{"formula": "nickel disulfide", "sg": "R-3m", "xc": "r2SCAN+rVV10", "mean interband ε2 from 800 to 2500 nm": 16}
{"formula": "Cu3GeF8", "sg": "C222", "xc": "r2SCAN+U", "energy of formation [eV per atom]": -1.94}
{"formula": "CoRhPd4", "sg": "C2/m", "xc": "DFT-r2SCAN", "field gradient Vzz (Co) [×10²¹ V/m²]": 1.61, "field gradient's asymmetry (Co)": 0.41, "quadrupole coupling size (Co) [MHz]": 16.3, "highest NQR line (Co) [MHz]": 3.43, "field gradient Vzz (Rh) [×10²¹ V/m²]": -0.64, "field gradient's asymmetry (Rh)": 0.33}
{"formula": "La2Nd2O4Se3", "sg": "Amm2", "xc": "r2SCAN shifted to the HSE06 gap", "refractive index at 589 nm (along a)": 4.50, "refractive index at 589 nm (along b)": 2.40, "refractive index at 589 nm (along c)": 2.31}
{"formula": "MgPtNpO6", "sg": "P-31c", "xc": "DFT-r2SCAN", "hole mass (in the ab plane) [m_e]": 22}
{"formula": "TiTaSbO6", "sg": "P-1", "xc": "r2SCAN + spin-orbit coupling", "valence spin splitting [meV]": 0.00, "valence spin splitting coefficient α [eV Å]": 0.00, "conduction spin splitting [meV]": 0.00, "conduction spin splitting coefficient α [eV Å]": 0.00}
{"formula": "Rb3CeTb2S6", "sg": "C2/m", "xc": "r2SCAN+rVV10", "volume [Å³ per atom]": 28.0}
{"formula": "NH4(H3PO4)(H2PO4)", "sg": "P21/c", "xc": "r2SCAN+rVV10 shifted to the HSE06 gap", "onset of direct absorption at 1 per μm [eV]": 8.40, "calculated onset above band gap [eV]": 0.80, "onset of direct absorption at 10 per μm [eV]": 9.32, "direct absorption at 589 nm [per μm]": 0.00, "efficiency of an ideal solar cell 0.5 μm thick by direct absorption [%]": 0.0}